Computed values

Compound; Space group; Functional; Spin-orbit-induced spin splitting in the valence band [meV]; Linear spin-splitting coefficient for holes [eV Å]; Spin-splitting energy ΔE (CB) [meV]; Conduction-band spin-splitting coefficient α [eV Å]
C9H10ClN3O; P-1, No. 2; r2SCAN + SOC; 0.00; 0.00; 0.00; 0.00
In2BeSe4; I-42m, No. 121; r2SCAN + SOC; 0.00; 0.08; 0.00; 0.08
ZrSeS2; P21/m; r2SCAN + SOC; 0.00; 0.00; 0.00; 0.00
K2PtO2; Immm; r2SCAN + SOC; 0.00; 0.00; 0.00; 0.00
Na2PdSe2O8; P-1, No. 2; r2SCAN + SOC; 0.00; 0.00; 0.00; 0.00
Mg2K3AsO6; C2/m, No. 12; r2SCAN + SOC; 0.00; 0.00; 0.00; 0.00
SnScAuS3; Cmcm, No. 63; r2SCAN + SOC; 0.00; 0.00; 0.00; 0.00
RbCs2Br3; P-3m1, No. 164; r2SCAN + SOC; 0.00; 0.00; 0.00; 0.00
Zn3LaN3; P63/mmc, No. 194; r2SCAN + SOC; 0.00; 0.00; 0.00; 0.00
ULa6S12; R-3, No. 148; r2SCAN + SOC; 0.00; 0.00; 0.00; 0.00
Hf2Y2O5Se2; I4/mmm, No. 139; r2SCAN + SOC; 0.00; 0.00; 0.00; 0.00
K2Rb2OCl2; I4/mmm, No. 139; r2SCAN + SOC; 0.00; 0.00; 0.00; 0.00